Calculated properties

As4Ga4HgSe (Imm2, no. 44) (temperature: 600, bands: hse06, carriers: electrons, doping: 19) was studied in strained cells' levels (r2SCAN, without spin-orbit coupling), where its deformation potential constant E1 for electrons equals 8.0 eV.
Within strained cells' levels (r2SCAN, without spin-orbit coupling), BaSSe2 (P-421m, no. 113) is found to have a deformation potential constant E1 for electrons of 0.5 eV.
BaHfN2 (P4/nmm, no. 129) was studied in strained cells' levels (r2SCAN, without spin-orbit coupling), where its deformation potential constant E1 for electrons equals 3.0 eV.
epsilon-InSe was studied in strained cells' levels (r2SCAN, without spin-orbit coupling), where its deformation potential constant E1 for electrons equals 3.9 eV.
GeSc2Te4 (C2/m, no. 12) was studied in strained cells' levels (r2SCAN, without spin-orbit coupling), where its deformation potential constant E1 for electrons equals 2.0 eV.
orthorhombic InS was studied in strained cells' levels (r2SCAN, without spin-orbit coupling), where its deformation potential constant E1 for electrons equals 2.7 eV.
chalcopyrite AgGaTe2 was studied in strained cells' levels (r2SCAN, without spin-orbit coupling), where its deformation potential constant E1 for electrons equals 6.5 eV.
Within strained cells' levels (r2SCAN, without spin-orbit coupling), O3-NaO2Sc (temperature: 300, bands: hse06, carriers: electrons, doping: 19) is found to have a deformation potential constant E1 for electrons of 2.2 eV.
Within strained cells' levels (r2SCAN, without spin-orbit coupling), HgMg2Te3 (Cc, no. 9) is found to have a deformation potential constant E1 for electrons of 3.9 eV.
CaCd2HgSe4 (I-42m, no. 121) was studied in strained cells' levels (r2SCAN, without spin-orbit coupling), where its deformation potential constant E1 for electrons equals 3.3 eV.
AgInSe3Zn (Cm, no. 8) was studied in strained cells' levels (r2SCAN, without spin-orbit coupling), where its deformation potential constant E1 for electrons equals 4.7 eV.
Within strained cells' levels (r2SCAN, without spin-orbit coupling), ordered Cd0.5Zn0.5Se0.5S0.5 (R3m, no. 160) is found to have a deformation potential constant E1 for electrons of 4.5 eV.
Within strained cells' levels (r2SCAN, without spin-orbit coupling), Ag2BeGeO4 (I-4) is found to have a deformation potential constant E1 for electrons of 3.2 eV.
monoclinic BiO3Sc was studied in strained cells' levels (r2SCAN, without spin-orbit coupling), where its deformation potential constant E1 for electrons equals 2.3 eV.
CdGeN2 (Pna21, no. 33) was studied in strained cells' levels (r2SCAN, without spin-orbit coupling), where its deformation potential constant E1 for electrons equals 5.3 eV.
Within strained cells' levels (r2SCAN, without spin-orbit coupling), hawleyite (CdS) is found to have a deformation potential constant E1 for electrons of 3.9 eV.
Within strained cells' levels (r2SCAN, without spin-orbit coupling), CdGaSbTe (R3m, no. 160) is found to have a deformation potential constant E1 for electrons of 6.4 eV.
BKMgO3 (P213, no. 198) was studied in strained cells' levels (r2SCAN, without spin-orbit coupling), where its deformation potential constant E1 for electrons equals 3.5 eV.
GeInSe (R-3m, no. 166) was studied in strained cells' levels (r2SCAN, without spin-orbit coupling), where its deformation potential constant E1 for electrons equals 4.7 eV.
AsK3 (P63/mmc, no. 194) was studied in strained cells' levels (r2SCAN, without spin-orbit coupling), where its deformation potential constant E1 for electrons equals 0.5 eV.
Within strained cells' levels (r2SCAN, without spin-orbit coupling), HfLi2MgS4 (C2/m, no. 12) (temperature: 600, bands: hse06, carriers: electrons, doping: 19) is found to have a deformation potential constant E1 for electrons of 3.5 eV.
ordered ZnTe0.25Se0.75 (R3m, no. 160) was studied in strained cells' levels (r2SCAN, without spin-orbit coupling), where its deformation potential constant E1 for electrons equals 5.9 eV.
ordered MgTe0.5Se0.5 (R3m, no. 160) was studied in strained cells' levels (r2SCAN, without spin-orbit coupling), where its deformation potential constant E1 for electrons equals 2.2 eV.
stannite CdCu2SiTe4 was studied in strained cells' levels (r2SCAN, without spin-orbit coupling), where its deformation potential constant E1 for electrons equals 5.0 eV.